Calculated properties

| Compound | Symmetry | Case | Theory | Remark | Result |
|---|---|---|---|---|---|
| orthorhombic Hf2TiMo9 | Immm | - | r²SCAN+SOC | - | V/N 16.4 Å3/atom |
| SrAuZnGa2 | I-4m2 | neutral Au vacancy, 25-atom cell, from the pure elements | r²SCAN+SOC | doubtful: it includes the strain energy of another functional's geometry | defect formation energy 1.46 eV |
| tetragonal CsRb2IrO4 | I-4m2 | N_O, 1 out of 16 | r²SCAN | - | computed widest band gap in the vicinity of the Fermi level 0.497 eV; computed occupied-unoccupied gap 0.497 eV |
| monoclinic MgCd2ZnO4 | P2/m | neutral Cd_Mg, periodic cell with 32 atoms | MVS | - | computed widest band gap in the vicinity of the Fermi level 1.181 eV; computed occupied-unoccupied gap 1.181 eV |
| Mg4RhPd2Au | R-3m | (11-20) surface, 4.5 Å film | r²SCAN | - | vacuum work function 3.85 eV |
| CdI2 | - | Ag_Cd in a sheet, 1 out of 12 | vdW-DF2 | - | total spin moment m_s of the cell 1 Bohr magnetons; largest local magnetic moment (spin contribution) 0.161 Bohr magnetons |
| orthorhombic Rb2PtAs2(100) surface | Cmcm | 6.6 Å thick film | HSE06 | - | VBM depth below vacuum 2.03 eV |
| tetragonal BaRhGe3 | I4mm | - | LDA | - | computed bandgap 0.00 eV |
| tetragonal NbPd14Ag | P4/mmm | neutral V_Pd (site 3 of 5), 32-atom simulation cell, with respect to the elemental phases | BEEF-vdW | doubtful: it includes the strain energy of another functional's geometry | defect formation energy 1.16 eV |
| monoclinic Fe2P2O7(010) surface | C2/m | 8.0 Å thick film | optB88-vdW | - | net magnetization 0.73 μ_B/atom |
| BaTeO4 | P21/c | - | evGW@r²SCAN | - | computed widest band gap in the vicinity of the Fermi level 5.710 eV; computed occupied-unoccupied gap 5.710 eV |
| Y6AuSe5 | C2/m | (010) surface, 18.2 Å film | PBEsol | - | vacuum work function 2.92 eV |
| orthorhombic Ti4ZnN2 | Cmcm | neutral Zn_Ti (14-fold site), 42-atom simulation cell, with respect to the elemental phases | SG4 | doubtful: it includes the strain energy of another functional's geometry | defect formation energy 2.08 eV |
| TaRh2Zn | I4/mmm | - | HSE06 | doubtful: it includes the strain energy of another functional's geometry | E_f -0.79 eV per atom |
| rhombohedral HfV3C4(11-20) surface | R-3m | 4.5 Å thick film | r²SCAN+SOC | - | DOS near E_F (about ±0.2 eV) 0.519 states/eV per atom |
| Hf3Pd2NiGaAl2 | - | (010) film, about 12 Å thick ({10-10} on the underlying hexagonal axes) | PBEsol | - | DOS near E_F (about ±0.2 eV) 0.622 states/eV per atom |
| Pd4Pt4In | I4/mmm | - | N12 | - | V/N 15.4 Å3/atom |
| MgTiIrAl | F-43m | (110) surface, 4.4 Å film | HSE06 | - | computed bandgap 0.34 eV |
| monoclinic Pb7Ge5O16 | Pm | - | r²SCAN | doubtful | direction-averaged hole mass m_h (harmonic mean) 1.093 m0 |
| Nb2PtPd9 | P4/mmm | neutral Pd vacancy (site 3 of 4), 24-atom cell | M11-L | - | DOS near E_F (about ±0.4 eV) 0.800 states/eV per atom |
| C40 TiSi2 | - | Cd_Si, dopant: Cd, 16.7% | HSE06 | - | DOS near E_F (about ±0.4 eV) 0.473 states/eV per atom |
| rhombohedral Y4Zn3Sn | R-3m | Ca_Y (next to 1 Sn, 6 Y and 7 Zn), 1 out of 16 | PBEsol | - | DOS near E_F (about ±0.4 eV) 0.683 states/eV per atom |
| tetragonal Ba2MgZn3Si4 | P-4m2 | - | r²SCAN+SOC | - | DOS near E_F (about ±0.4 eV) 0.239 states/eV per atom |
| triclinic Zn5HgS6 | P1 | - | r²SCAN+D3(BJ) | - | V/N 18.3 Å3/atom |
| tetragonal NbVMo6 | P4/mmm | Re_Mo (site 2 of 3), 1 out of 24 | WC | - | DOS near E_F (about ±0.4 eV) 0.543 states/eV per atom |
| AgCu2Zn3 | P4/mmm | (110) surface, 6.0 Å film | N12 | doubtful: it includes the strain energy of another functional's geometry | surface energy γ 1.22 J m-2 |
| Na2Ta2SeS3 | P3m1 | - | r²SCAN | - | computed bandgap 0.73 eV |
| monoclinic Zr6NbMoC8 | C2/m | S_C (site 2 of 4), 1 out of 24 | HSE06 | doubtful: the cell's symmetry or starting geometry may have kept it from a lower structure | DOS near E_F (about ±0.4 eV) 0.185 states/eV per atom |
| tetragonal Sc2Pd2Sn | P4/mbm | - | PBEsol | - | E_f -0.91 eV per atom |
| orthorhombic TaPdTe5 | Cmcm | two-dimensional (2D) nanosheet, 2-layer slab | HSE06+D3(BJ) | - | vacuum work function 4.84 eV |
| tetragonal Sr3SiO5 | P4/ncc | Rb_Sr (6-fold site), 1 out of 12 | r²SCAN | doubtful | total spin moment m_s of the cell 1 Bohr magnetons |
| tetragonal Hf5Se4 | I4/m | - | r²SCAN | - | DOS near E_F (about ±0.2 eV) 0.429 states/eV per atom |